According to r²SCAN, IrPt in Pm-3m, no. 221 has a density of states within about 0.2 eV of the Fermi energy of 1.449 states/eV per atom and a Fermi-surface average of v$_{F}$ of 3.670 10⁵ m/s. According to mBEEF, In$_{2}$B$_{3}$As$_{3}$Sb$_{2}$ in Imm2, no. 44 (at 16 gigapascals) has a density of states within about 0.2 eV of the Fermi energy of 0.332 states/eV per atom. According to HSE, scandium polonide in P6$_{3}$/mmc, no. 194 has a density of states within about 0.2 eV of the Fermi energy of 0.533 states/eV per atom. According to LDA, Hf$_{2}$ZnN in P6$_{3}$/mmc, no. 194 (at 4.5 gigapascals) has a density of states within about 0.2 eV of the Fermi energy of 0.417 states/eV per atom. According to TM, Ta$_{2}$NbAu in P4/mmm, no. 123 has a density of states within about 0.2 eV of the Fermi energy of 0.896 states/eV per atom and a Fermi-surface average of v$_{F}$ of 3.708 10⁵ m/s. According to HSE12s, ordered Ge$_{0.5}$Si$_{3.5}$C in R3m, no. 160 (at 2 gigapascals) has a density of states within about 0.2 eV of the Fermi energy of 0.048 states/eV per atom. According to HSE, LuAu2In in Fm-3m has a density of states within about 0.2 eV of the Fermi energy of 0.344 states/eV per atom and a Fermi-surface average of v$_{F}$ of 10.23 10⁵ m/s. At the GGA-PBEsol level, D023 Pd$_{3}$In ((100) biaxial strain, ε$_{∥}$ = +2%, ε$_{⊥}$ = 0) (remark: doubtful: the average over energy may be far from the value at the Fermi level itself, and can even change the other way) shows a density of states within about 0.2 eV of the Fermi energy of 0.496 states/eV per atom. At the r²SCAN level, W$_{2}$VSi$_{6}$ in C222, no. 21 shows a density of states within about 0.2 eV of the Fermi energy of 0.261 states/eV per atom. At the GGA-PBEsol level, V$_{2}$PdN in P6$_{3}$/mmc, no. 194 (in the Ti$_{2}$PdN lattice) shows a density of states within about 0.2 eV of the Fermi energy of 0.707 states/eV per atom. At the GGA-PBEsol level, Hf$_{4}$PtCu in P4/mmm, no. 123 shows a density of states within about 0.2 eV of the Fermi energy of 0.584 states/eV per atom, a G$_{VRH}$ of 58.21 GPa, a Hill-averaged Young's modulus of 154.1 GPa, an elastic constant C$_{11}$ of 227.9 GPa, an elastic constant C$_{12}$ of 89.90 GPa and an elastic constant C$_{13}$ of 126.2 GPa. According to MN15-L, Sc$_{2}$HfN in Immm, no. 71 ((001) biaxial strain, ε = +2.4%) has a density of states within about 0.2 eV of the Fermi energy of 0.703 states/eV per atom and a Fermi-surface average of v$_{F}$ of 2.933 10⁵ m/s. At the WC level, PtCd$_{3}$ in P4/mmm, no. 123 (in the PtAu$_{3}$ lattice) shows a density of states within about 0.2 eV of the Fermi energy of 0.315 states/eV per atom. At the HSE level, Nb$_{7}$Au in P4/mmm, no. 123 shows a density of states within about 0.2 eV of the Fermi energy of 0.614 states/eV per atom. According to WC+SOC, Ti2Rh in I4/mmm (-3% uniaxial strain along [001], other dimensions held) has a density of states within about 0.2 eV of the Fermi energy of 0.501 states/eV per atom and a Fermi-surface average of v$_{F}$ of 3.927 10⁵ m/s. At the LDA level, monoclinic tungsten diphosphide shows a density of states within about 0.2 eV of the Fermi energy of 0.264 states/eV per atom.